Relaxed structures from a DFT study of AlF2 adsorbed on Al-terminated D023-ZrAl3(110)

They can include metastable forms and reference structures, such as a clean host or a free molecule. Learned potentials proposed many of the starting structures, and made any amorphous part.

A slab (Al67F2Zr18), relaxed in rev-vdW-DF2 with the first 48 atoms held:
87
Lattice="12.1265 0 0 -0.2084 12.1247 0 0 0 25" pbc="T T F"
Al 6.063 0 6
Al 0.993 1.01 6
Al 8.05 2.021 6
Al 2.979 3.031 6
Al 10.036 4.042 6
Al 4.966 5.052 6
Al -0.104 6.062 6
Al 6.952 7.073 6
Al 1.882 8.083 6
Al 8.938 9.094 6
Al 3.869 10.104 6
Al 10.925 11.114 6
Al 3.529 0.505 7.417
Zr 10.662 1.439 7.417
Zr 5.437 2.602 7.417
Al 0.444 3.537 7.417
Al 7.502 4.546 7.417
Zr 2.508 5.481 7.417
Zr 9.41 6.644 7.417
Al 4.416 7.579 7.417
Al 11.474 8.588 7.417
Zr 6.481 9.523 7.417
Zr 1.256 10.685 7.417
Al 8.389 11.62 7.417
Al 6.063 0 8.834
Al 0.993 1.01 8.834
Al 8.05 2.021 8.834
Al 2.979 3.031 8.834
Al 10.036 4.042 8.834
Al 4.966 5.052 8.834
Al -0.104 6.062 8.834
Al 6.952 7.073 8.834
Al 1.882 8.083 8.834
Al 8.938 9.094 8.834
Al 3.869 10.104 8.834
Al 10.925 11.114 8.834
Zr 3.451 0.581 10.25
Al 10.584 1.516 10.25
Al 5.515 2.525 10.25
Zr 0.522 3.46 10.25
Zr 7.423 4.623 10.25
Al 2.43 5.558 10.25
Al 9.488 6.567 10.25
Zr 4.495 7.502 10.25
Zr 11.396 8.665 10.25
Al 6.403 9.599 10.25
Al 1.334 10.608 10.25
Zr 8.467 11.543 10.25
Al 6.064 -0.001 11.586
Al 8.051 2.022 11.585
Al 10.033 4.041 11.584
Al -0.104 6.069 11.579
Al 1.893 8.084 11.617
Al 3.867 10.099 11.576
Al 1.004 1.024 11.715
Al 2.967 3.02 11.716
Al 4.978 5.07 11.722
Al 6.938 7.06 11.723
Al 8.951 9.106 11.72
Al 10.908 11.09 11.737
Zr 5.449 2.602 13.05
Zr 9.411 6.633 13.049
Zr 10.665 1.434 13.061
Zr 2.491 5.483 13.053
Zr 6.477 9.533 13.057
Zr 1.286 10.677 13.071
Al 11.44 8.608 13.329
Al 3.47 0.601 13.37
Al 0.498 3.481 13.382
Al 7.434 4.612 13.421
Al 4.442 7.541 13.428
Al 8.447 11.555 13.401
Al 6.072 0.013 14.241
Al 8.053 2.02 14.24
Al 10.026 4.031 14.238
Al 11.999 6.011 14.226
Al 3.916 10.151 14.21
Al 1.841 7.96 14.369
Al 0.973 1.057 14.54
Al 2.966 3.031 14.543
Al 4.966 5.071 14.545
Al 6.936 7.068 14.545
Al 8.977 9.103 14.551
Al 10.91 11.113 14.577
Al 1.408 10.341 15.796
F 1.59 8.551 16.159
F 1.526 11.057 17.301

A slab (Al67F2Zr18), relaxed in rev-vdW-DF2 with the first 48 atoms held:
87
Lattice="12.1265 0 0 -0.2084 12.1247 0 0 0 25" pbc="T T F"
Al 6.063 0 6
Al 0.993 1.01 6
Al 8.05 2.021 6
Al 2.979 3.031 6
Al 10.036 4.042 6
Al 4.966 5.052 6
Al -0.104 6.062 6
Al 6.952 7.073 6
Al 1.882 8.083 6
Al 8.938 9.094 6
Al 3.869 10.104 6
Al 10.925 11.114 6
Al 3.529 0.505 7.417
Zr 10.662 1.439 7.417
Zr 5.437 2.602 7.417
Al 0.444 3.537 7.417
Al 7.502 4.546 7.417
Zr 2.508 5.481 7.417
Zr 9.41 6.644 7.417
Al 4.416 7.579 7.417
Al 11.474 8.588 7.417
Zr 6.481 9.523 7.417
Zr 1.256 10.685 7.417
Al 8.389 11.62 7.417
Al 6.063 0 8.834
Al 0.993 1.01 8.834
Al 8.05 2.021 8.834
Al 2.979 3.031 8.834
Al 10.036 4.042 8.834
Al 4.966 5.052 8.834
Al -0.104 6.062 8.834
Al 6.952 7.073 8.834
Al 1.882 8.083 8.834
Al 8.938 9.094 8.834
Al 3.869 10.104 8.834
Al 10.925 11.114 8.834
Zr 3.451 0.581 10.25
Al 10.584 1.516 10.25
Al 5.515 2.525 10.25
Zr 0.522 3.46 10.25
Zr 7.423 4.623 10.25
Al 2.43 5.558 10.25
Al 9.488 6.567 10.25
Zr 4.495 7.502 10.25
Zr 11.396 8.665 10.25
Al 6.403 9.599 10.25
Al 1.334 10.608 10.25
Zr 8.467 11.543 10.25
Al 6.073 -0.001 11.587
Al 8.049 2.034 11.568
Al 10.031 4.037 11.592
Al 12.018 6.063 11.587
Al 1.883 8.087 11.586
Al 3.868 10.101 11.588
Al 1.003 1.022 11.717
Al 2.977 3.028 11.702
Al 4.983 5.071 11.72
Al 6.939 7.058 11.724
Al 8.949 9.101 11.717
Al 10.909 11.096 11.727
Zr 5.45 2.594 13.045
Zr 2.5 5.499 13.044
Zr 6.466 9.524 13.047
Zr 10.639 1.45 13.076
Zr 9.418 6.63 13.056
Zr 1.257 10.69 13.069
Al 3.474 0.571 13.437
Al 0.541 3.456 13.363
Al 7.446 4.596 13.426
Al 4.478 7.517 13.411
Al 11.419 8.627 13.385
Al 8.433 11.54 13.354
Al 7.999 1.996 14.212
Al 10.054 4.072 14.238
Al -0.097 6.058 14.242
Al 1.882 8.091 14.242
Al 3.866 10.101 14.243
Al 5.845 12.112 14.241
Al 3.001 3.049 14.5
Al 4.976 5.067 14.542
Al 6.941 7.061 14.547
Al 8.951 9.105 14.538
Al 10.93 11.06 14.527
Al 1.056 0.986 14.641
Al 10.722 1.558 15.819
F 0.343 1.418 16.368
F 9.862 1.707 17.243

A slab (Al67F2Zr18), relaxed in rev-vdW-DF2 with the first 48 atoms held:
87
Lattice="12.1265 0 0 -0.2084 12.1247 0 0 0 25" pbc="T T F"
Al 6.063 0 6
Al 0.993 1.01 6
Al 8.05 2.021 6
Al 2.979 3.031 6
Al 10.036 4.042 6
Al 4.966 5.052 6
Al -0.104 6.062 6
Al 6.952 7.073 6
Al 1.882 8.083 6
Al 8.938 9.094 6
Al 3.869 10.104 6
Al 10.925 11.114 6
Al 3.529 0.505 7.417
Zr 10.662 1.439 7.417
Zr 5.437 2.602 7.417
Al 0.444 3.537 7.417
Al 7.502 4.546 7.417
Zr 2.508 5.481 7.417
Zr 9.41 6.644 7.417
Al 4.416 7.579 7.417
Al 11.474 8.588 7.417
Zr 6.481 9.523 7.417
Zr 1.256 10.685 7.417
Al 8.389 11.62 7.417
Al 6.063 0 8.834
Al 0.993 1.01 8.834
Al 8.05 2.021 8.834
Al 2.979 3.031 8.834
Al 10.036 4.042 8.834
Al 4.966 5.052 8.834
Al -0.104 6.062 8.834
Al 6.952 7.073 8.834
Al 1.882 8.083 8.834
Al 8.938 9.094 8.834
Al 3.869 10.104 8.834
Al 10.925 11.114 8.834
Zr 3.451 0.581 10.25
Al 10.584 1.516 10.25
Al 5.515 2.525 10.25
Zr 0.522 3.46 10.25
Zr 7.423 4.623 10.25
Al 2.43 5.558 10.25
Al 9.488 6.567 10.25
Zr 4.495 7.502 10.25
Zr 11.396 8.665 10.25
Al 6.403 9.599 10.25
Al 1.334 10.608 10.25
Zr 8.467 11.543 10.25
Al 6.063 0.001 11.579
Al 8.052 2.021 11.585
Al 10.035 4.039 11.585
Al 12.021 6.063 11.579
Al 1.887 8.079 11.599
Al 3.872 10.099 11.599
Al 1.014 1.028 11.728
Al 2.966 3.021 11.72
Al 4.976 5.071 11.723
Al 6.933 7.063 11.723
Al 8.949 9.107 11.721
Al 10.908 11.093 11.728
Zr 5.45 2.608 13.049
Zr 9.405 6.631 13.049
Zr 1.281 10.661 13.043
Zr 10.68 1.422 13.071
Zr 2.489 5.486 13.059
Zr 6.476 9.543 13.06
Al 3.494 0.566 13.332
Al 11.413 8.622 13.331
Al 0.508 3.475 13.385
Al 7.43 4.617 13.428
Al 4.423 7.573 13.449
Al 8.452 11.558 13.385
Al 6.116 0.037 14.224
Al 8.063 2.03 14.238
Al 10.028 4.029 14.238
Al 11.989 6.011 14.225
Al 1.797 7.966 14.345
Al 3.986 10.193 14.347
Al 4.961 5.077 14.545
Al 6.927 7.078 14.545
Al 0.992 1.043 14.587
Al 2.97 3.006 14.556
Al 8.964 9.104 14.555
Al 10.892 11.116 14.588
Al 1.643 10.303 15.695
F 1.522 8.584 16.232
F 3.361 10.455 16.23

A slab (Al67F2Zr18), relaxed in rev-vdW-DF2 with the first 48 atoms held:
87
Lattice="12.1265 0 0 -0.2084 12.1247 0 0 0 25" pbc="T T F"
Al 6.063 0 6
Al 0.993 1.01 6
Al 8.05 2.021 6
Al 2.979 3.031 6
Al 10.036 4.042 6
Al 4.966 5.052 6
Al -0.104 6.062 6
Al 6.952 7.073 6
Al 1.882 8.083 6
Al 8.938 9.094 6
Al 3.869 10.104 6
Al 10.925 11.114 6
Al 3.529 0.505 7.417
Zr 10.662 1.439 7.417
Zr 5.437 2.602 7.417
Al 0.444 3.537 7.417
Al 7.502 4.546 7.417
Zr 2.508 5.481 7.417
Zr 9.41 6.644 7.417
Al 4.416 7.579 7.417
Al 11.474 8.588 7.417
Zr 6.481 9.523 7.417
Zr 1.256 10.685 7.417
Al 8.389 11.62 7.417
Al 6.063 0 8.834
Al 0.993 1.01 8.834
Al 8.05 2.021 8.834
Al 2.979 3.031 8.834
Al 10.036 4.042 8.834
Al 4.966 5.052 8.834
Al -0.104 6.062 8.834
Al 6.952 7.073 8.834
Al 1.882 8.083 8.834
Al 8.938 9.094 8.834
Al 3.869 10.104 8.834
Al 10.925 11.114 8.834
Zr 3.451 0.581 10.25
Al 10.584 1.516 10.25
Al 5.515 2.525 10.25
Zr 0.522 3.46 10.25
Zr 7.423 4.623 10.25
Al 2.43 5.558 10.25
Al 9.488 6.567 10.25
Zr 4.495 7.502 10.25
Zr 11.396 8.665 10.25
Al 6.403 9.599 10.25
Al 1.334 10.608 10.25
Zr 8.467 11.543 10.25
Al 6.066 -0.001 11.587
Al 8.048 2.017 11.585
Al 10.033 4.045 11.582
Al 12.02 6.069 11.605
Al 1.874 8.085 11.569
Al 3.869 10.097 11.588
Al 1 1.015 11.709
Al 2.966 3.015 11.72
Al 4.986 5.062 11.72
Al 6.94 7.062 11.716
Al 8.955 9.108 11.724
Al 10.908 11.1 11.722
Zr 10.648 1.449 13.049
Zr 6.48 9.537 13.048
Zr 1.263 10.671 13.049
Zr 5.431 2.601 13.071
Zr 2.501 5.502 13.065
Zr 9.412 6.631 13.053
Al 4.504 7.529 13.343
Al 3.471 0.535 13.403
Al 0.505 3.477 13.381
Al 7.445 4.603 13.391
Al 11.422 8.639 13.426
Al 8.454 11.56 13.412
Al 8.04 2.017 14.241
Al 10.005 4.03 14.229
Al 1.911 8.107 14.206
Al 3.877 10.099 14.243
Al 5.858 12.122 14.245
Al 11.899 6.078 14.339
Al 0.994 1.004 14.514
Al 4.995 5.044 14.534
Al 6.938 7.059 14.54
Al 8.948 9.101 14.548
Al 10.913 11.104 14.546
Al 3.035 2.933 14.639
Al 1.978 5.207 15.665
F 0.434 5.741 16.33
F 2.469 3.77 16.551
